First-principles data

[r2SCAN+rVV10] P21/c monoclinic Hf0.5Zr0.5O2 with 3.12% Al and 3.12% Ga cation-site substitution and 1.56% compensating O-site vacancies, zero stress, one Hf15Zr15AlGaO63 special quasirandom structure (SQS): mean qB(Al) = 2.60 e, mean qB(Hf) = 2.72 e, mean qB(Zr) = 2.68 e, mean qB(Ga) = 1.97 e, mean qB(O) = -1.36 e
[ωB97M-V//ωB97X-D3(BJ)] gas-phase dissociation Ni(C2Me2)(CO)2⁺ → Ni(C2Me2)(CO) + CO⁺, C2Me2: 2-butyne (remark: not checked against measurements; the double hybrid and the other functionals disagree): 0 K dissociation energy = 8.74 eV